Crystal & Symmetry & Theory & Result \\
\hline
Nb2TiCaBa4O12 & R3m & r²SCAN & shear modulus 71 GPa; Young's modulus 181 GPa \\
NiPbLi2O4 & P4122 & r2SCAN+U & bulk modulus 108 GPa \\
PbSb2S4 & Pnma & r²SCAN & volume 24.9 Å³/atom \\
PbSn3O8 & C222 & r2SCAN+rVV10 & volume 14.1 Å³/atom \\
GaZnLiO3 & Cmc21 & HSE & energy of formation -1.88 eV/atom \\
TcBr3 & Pmmn & r2SCAN+rVV10 & bulk modulus 18 GPa \\
PtSiS & Pmn21 & r2SCAN+rVV10 & calculated least direct gap 1.83 eV \\
V2InCs3O8 & P-3m1 & r²SCAN & density 4.81 g/cm³; energy above competing phases 8 meV/atom; cohesive energy 5.00 eV/atom \\